First-principles data

TiCrGaC (P3̄m1, trigonal); DFT (r2SCAN); average atomic basin volume of titanium from Bader analysis: 9.6 Å^3; average atomic basin volume of chromium from Bader analysis: 10.0 Å^3; average atomic basin volume of gallium from Bader analysis: 20.3 Å^3; average atomic basin volume of carbon from Bader analysis: 11.6 Å^3
YRh₆Ge₃Si (P6̄m2, hexagonal); DFT (r2SCAN); average atomic basin volume of yttrium from Bader analysis: 14.8 Å^3; average atomic basin volume of rhodium from Bader analysis: 16.6 Å^3; average atomic basin volume of germanium from Bader analysis: 14.0 Å^3; average atomic basin volume of silicon from Bader analysis: 9.3 Å^3
VMnCoGa (P4̄3m, cubic); DFT (r2SCAN); elastic stiffness C11: 175 GPa; elastic stiffness C12: 56.9 GPa; elastic stiffness C44: 134 GPa
CsYInSe₃ (P2₁/m, monoclinic); r2SCAN+rVV10; density of states at the Fermi level: 0.18 per eV per atom
AgCuF3 (P21/c); DFT (r2SCAN); rate of change of the band gap with pressure: -34.1 meV/GPa; theoretical change in band gap per unit volumetric strain: 2.37 eV; theoretical change in the smallest direct energy gap per unit volumetric strain: 2.48 eV; log-log slope of magnetic moment versus volume: 0.06; modulus of hydrostatic compression: 69.5 GPa
VWSe₂S₂ (P6̄m2, hexagonal); r2SCAN+rVV10; S 3p orbital occupancy per atom: 4.3; occupied S 3p band center relative to the valence band maximum: -4.20 eV
SrAgScSe₂S (Cmcm, orthorhombic); DFT (r2SCAN); V/N: 23.1 A^3/atom
V₂Ir₂GeSi (Pm, monoclinic); hybrid DFT (HSE06); theoretical lowest direct bandgap: 1.50 eV; theoretical Eg (with SOC): 1.11 eV; theoretical min. direct gap (incl. SOC): 1.44 eV
Co₃Ni₄Rh (C2/m, monoclinic); DFT (r2SCAN); bulk modulus: 224 GPa
YScAg₂Ge₂ (P3m1, trigonal); DFT (r2SCAN); closest Ag–Ge contact distance: 2.60 Å; closest Sc–Ag contact distance: 2.89 Å; closest Y–Ge contact distance: 2.95 Å
Bi2Cu2InO4Se2 (I4/mmm); r2SCAN+rVV10; In 5s orbital occupancy per atom: 0.6; centre of gravity of the occupied In 5s states with respect to the Fermi energy: -6.35 eV; In 5p orbital occupancy per atom: 0.7; centre of gravity of the occupied In 5p states with respect to the Fermi energy: -4.79 eV; O 2p orbital occupancy per atom: 4.9; centre of gravity of the occupied O 2p states with respect to the Fermi energy: -3.90 eV
C₆H₄FeN₃O₄S (P1̄, triclinic); r2SCAN+rVV10; closest C–H contact distance: 1.08 Å; closest O–N contact distance: 1.16 Å; shortest C–C bond length: 1.39 Å; closest Fe–N contact distance: 1.65 Å; closest C–S contact distance: 1.78 Å